With r2SCAN+rVV10, we obtain for HCl on free-standing graphene (0.77 intact molecules per nm²) a shortest adsorbate-surface H(ads)···C(surf) contact (non-bonded) of 2.43 Å and a largest change in d(Cl–H) from the free to the adsorbed molecule of 0.007 Å.